First-principles data

PbSiGe2 (P3m1, No. 156), neutral Si monovacancy, 36 atoms per supercell by PBEsol => average outward displacement of the defect's nearest neighbors -0.423 Å, maximum change in position of a host atom 0.461 Å
ZrTi3N4 (Pm-3m), neutral N vacancy (next to 6 Ti), 32-atom cell by r2SCAN => average outward displacement of the defect's nearest neighbors 0.140 Å, maximum change in position of a host atom 0.140 Å
ordered Zr0.5Ti0.5N (R-3m, No. 166), neutral Zr monovacancy, 32 atoms per supercell by PBEsol => average outward displacement of the defect's nearest neighbors 0.057 Å, maximum change in position of a host atom 0.094 Å
AlB2-type HfB2 (P6/mmm, No. 191), neutral Hf monovacancy, 24 atoms per supercell by PBEsol => average outward displacement of the defect's nearest neighbors -0.006 Å, maximum change in position of a host atom 0.014 Å
ordered CuGaS1.5Se0.5 (C2, No. 5), neutral Cu antisite on the Ga site, 32 atoms per supercell by PBEsol => average outward displacement of the defect's nearest neighbors -0.054 Å, maximum change in position of a host atom 0.098 Å
HfMoCN (P3m1, No. 156), neutral Mo monovacancy, 36 atoms per supercell by LDA => average outward displacement of the defect's nearest neighbors 0.187 Å, maximum change in position of a host atom 0.671 Å
Zr3Si3N8 (R3, No. 146), neutral Zr monovacancy, 28 atoms per supercell by PBEsol => average outward displacement of the defect's nearest neighbors 0.047 Å, maximum change in position of a host atom 0.386 Å
A15 Mo3Os (Pm-3n, No. 223), neutral Mo monovacancy, 32 atoms per supercell by r2SCAN => average outward displacement of the defect's nearest neighbors -0.052 Å, maximum change in position of a host atom 0.145 Å
Ba2PbTiO6 (Fm-3m, No. 225), neutral O monovacancy, 30 atoms per supercell by PBE => average outward displacement of the defect's nearest neighbors -0.147 Å, maximum change in position of a host atom 0.465 Å
WMoAl10 (P312), neutral Al vacancy (site 3 of 5), 36-atom cell by PBE => average outward displacement of the defect's nearest neighbors -0.024 Å, maximum change in position of a host atom 0.141 Å
ordered ZnS0.5Se0.5 (P3m1, No. 156), neutral S monovacancy, 36 atoms per supercell by PBEsol => average outward displacement of the defect's nearest neighbors -0.249 Å, maximum change in position of a host atom 0.774 Å
2H-AuAlO2, neutral O monovacancy, 32 atoms per supercell by PBEsol => average outward displacement of the defect's nearest neighbors -0.230 Å, maximum change in position of a host atom 0.938 Å
WGeSi (I4mm, No. 107), neutral Ge antisite on the Si site, 27 atoms per supercell by PBEsol => average outward displacement of the defect's nearest neighbors 0.018 Å, maximum change in position of a host atom 0.023 Å
ordered In0.25Ga0.75N (P3m1, No. 156), neutral Ga monovacancy (site 2 of 3), 32 atoms per supercell by PBEsol => average outward displacement of the defect's nearest neighbors 0.164 Å, maximum change in position of a host atom 0.230 Å
ordered W0.25Mo0.75Te2 (Pmm2, No. 25), neutral Mo antisite on the Te site (site 3 of 4), 24 atoms per supercell by rev-vdW-DF2 => average outward displacement of the defect's nearest neighbors -0.186 Å, maximum change in position of a host atom 0.199 Å
ordered In0.5Ga0.25Al0.25N (Pm, No. 6), neutral N monovacancy (site 3 of 4), 32 atoms per supercell by PBE => average outward displacement of the defect's nearest neighbors 0.000 Å, maximum change in position of a host atom 0.272 Å